Computed values

Compound & Symmetry & Case & Method & Calculated electronic band gap [eV] \\
\hline
tetragonal Rb2AsBr5 & I4mm & - & hybrid DFT (HSE06) & 3.4 \\
ordered In$_{2.5}$Ga$_{0.5}$S$_{4}$ & I-4, No. 82 & - & r²SCAN+D3(BJ)-ATM & 0.0 \\
Ir$_{2}$CaSiGe & I4mm, No. 107 & - & MS1 & 0.0 \\
GaAu$_{3}$La$_{2}$ & Pmm2, No. 25 & constrained to the Sr$_{2}$Au$_{3}$Ga lattice & hybrid DFT (HSE06) & 0.0 \\
NbTa$_{2}$Li$_{3}$O$_{9}$ & Cmmm, No. 65 & - & revTPSS & 2.1 \\
HgPb$_{3}$S$_{2}$Te$_{2}$ & P3m1, No. 156 & - & hybrid DFT (HSE06) & 0.7 \\
MgAgKS$_{2}$ & P2/c, No. 13 & - & hybrid DFT (HSE06) & 3.2 \\
ordered InP$_{0.25}$As$_{0.5}$Sb$_{0.25}$ & P-42m, No. 111 & - & vdW-DF3-opt2 & 0.0 \\
ordered Ga$_{0.875}$Al$_{0.125}$Se & P3m1, No. 156 & - & B1WC & 1.8 \\
Pt$_{3}$Ir$_{6}$ZrHf$_{2}$ & C2/m, No. 12 & +0.75% equibiaxial strain in (001) & HSEsol & 0.0 \\
Al$_{5}$Ga$_{2}$P$_{7}$ & Imm2, No. 44 & - & hybrid DFT (HSE06) & 2.2 \\
WPtCu & P4/nmm & - & DFT (LDA) & 0.0 \\
AgCuSrBa & F-43m, No. 216 & - & DFT-PBEsol & 0.0 \\
Cu2AlBSe4 & I-4 & -1.5% uniaxial strain along [001] & hybrid DFT (HSE06) & 2.6 \\
InCd$_{9}$Sb$_{2}$ & P-3m1, No. 164 & - & DFT (r2SCAN) & 0.0 \\
ordered YSb$_{0.2}$P$_{0.8}$ & Immm, No. 71 & - & hybrid DFT (HSE06) & 0.0 \\